Compound & Space group & Case & Theory & Remark & Result \\
\hline
beta-H$_2$CdO$_2$ & - & -1.6% biaxial strain in the (0001) plane & PBE+D3(BJ) & - & strain energy 2.615 meV atom⁻¹; avg. in-plane stress (+ = tension) -2.351 GPa \\
VFeN$_2$ & #115 & -3% uniaxial strain along [100] & MACE-MPA-0 (machine-learned potential) & - & strain energy 3.904 meV atom⁻¹; axial stress under uniaxial loading (tensile positive) -4.255 GPa \\
ZnSiN$_2$ (zinc silicon nitride) & #160 & -3% biaxial strain in the (0001) plane, other dimensions held & optB88-vdW & - & strain energy 26.53 meV atom⁻¹; avg. in-plane stress (+ = tension) -14.10 GPa \\
rutile cobalt difluoride & - & -4.5% biaxial strain in the (001) plane, other dimensions held & PET-OMat-S (machine-learned potential) & - & strain energy 35.40 meV atom⁻¹; avg. in-plane stress (+ = tension) -11.54 GPa \\
Li$_2$TaNbO$_6$ & #148 & +1.5% uniaxial strain along [11-20] & DFT (PBEsol) & - & strain energy 1.477 meV atom⁻¹; axial stress under uniaxial loading (tensile positive) 3.272 GPa \\
RhCo$_2$ & #187 & +2% uniaxial strain along [0001] & MACE-MPA-0 (machine-learned potential) & - & strain energy 5.119 meV atom⁻¹; axial stress under uniaxial loading (tensile positive) 6.588 GPa \\
RbCu$_4$Te$_3$ & #123 & +3% biaxial strain in the (001) plane & PET-MAD-S 1.6 (machine-learned potential) & - & strain energy 5.469 meV atom⁻¹; avg. in-plane stress (+ = tension) 1.177 GPa \\
Ti$_5$WC$_3$ & #8 & +1.12% shear strain between [010] and [100] & GFN1-xTB (tight binding) & - & strain energy 0.478 meV atom⁻¹; stress in shear 1.134 GPa \\
GaAl$_2$As$_3$ & #156 & +1.2% biaxial strain in the (0001) plane & DFT (PBEsol) & - & strain energy 3.131 meV atom⁻¹; avg. in-plane stress (+ = tension) 1.831 GPa \\
Sn$_4$Ge$_7$Si & #156 & +2.25% shear strain between [0001] and [11-20] & DFT (PBEsol) & - & strain energy 1.194 meV atom⁻¹; stress in shear 0.646 GPa \\
FePtPd$_2$Ni$_4$ & #25 & +0.5% biaxial strain in the (010) plane & PET-OMat-S (machine-learned potential) & - & strain energy 0.445 meV atom⁻¹; avg. in-plane stress (+ = tension) 1.085 GPa \\
aurivilliusite (Hg$_2$OI) & - & +1.6% uniaxial strain along [100], other dimensions held & DFT-LDA & - & strain energy 2.380 meV atom⁻¹; axial stress under uniaxial loading (tensile positive) 1.932 GPa \\
MgZn$_4$O$_5$ & #119 & -1.5% biaxial strain in the (100) plane & rigid-ion Morse (force field) & - & strain energy 3.450 meV atom⁻¹; avg. in-plane stress (+ = tension) -3.085 GPa \\
HfCrSb$_2$ & #164 & +1% biaxial strain in the (0001) plane & PET-OMat-S (machine-learned potential) & - & strain energy 1.092 meV atom⁻¹; avg. in-plane stress (+ = tension) 0.803 GPa \\
TiMoAl$_4$ & #38 & -2% biaxial strain in the (010) plane & EAM (force field) & doubtful: it relaxed to a cell whose proportions differ from the given one's by over 8% & strain energy 2.493 meV atom⁻¹; avg. in-plane stress (+ = tension) -1.209 GPa \\
AuAgHg$_2$ & #25 & -2.25% biaxial strain in the (001) plane & r2SCAN meta-GGA & doubtful: it includes the strain energy of another functional's geometry & strain energy 9.873 meV atom⁻¹ \\
La2FeAlO6 & R-3 & +1.5% biaxial strain in the (0001) plane & CHGNet 0.3.0 (machine-learned potential) & not the ground state & strain energy 4.420 meV atom⁻¹; avg. in-plane stress (+ = tension) 4.129 GPa \\
Pb$_2$Nb$_2$O$_7$ pyrochlore & - & -2.4% biaxial strain in the (001) plane, other dimensions held & PET-OMAD-S (machine-learned potential) & - & strain energy 17.44 meV atom⁻¹; avg. in-plane stress (+ = tension) -8.805 GPa \\
Mo$_2$SSe$_3$ & #156 & +3% biaxial strain in the (0001) plane & GFN1-xTB (tight binding) & doubtful: it relaxed to a cell whose proportions differ from the given one's by over 8% & strain energy 16.56 meV atom⁻¹; avg. in-plane stress (+ = tension) 4.349 GPa \\
HfGeO$_4$ (hafnium germanate) & #65 & +1.8% shear strain between [001] and [100] & DFT (PBEsol) & - & strain energy 1.870 meV atom⁻¹; stress in shear 2.922 GPa \\
In$_5$Al$_3$P$_7$As & #8 & +1.5% biaxial strain in the (001) plane & DFT (PBEsol) & - & strain energy 3.154 meV atom⁻¹; avg. in-plane stress (+ = tension) 1.414 GPa \\
α-platinum(IV) oxide & #164 & +1.2% biaxial strain in the (0001) plane & DFT-LDA & - & strain energy 4.601 meV atom⁻¹; avg. in-plane stress (+ = tension) 5.720 GPa \\
tetragonal thallium indium ditelluride & #140 & +4.5% shear strain between [100] and [001] & PET-OMAD-S (machine-learned potential) & - & strain energy 2.601 meV atom⁻¹; stress in shear 0.581 GPa \\
HgZnS$_2$ & #160 & +1% biaxial strain in the (0001) plane & DFT (PBE) & - & strain energy 1.234 meV atom⁻¹; avg. in-plane stress (+ = tension) 0.955 GPa \\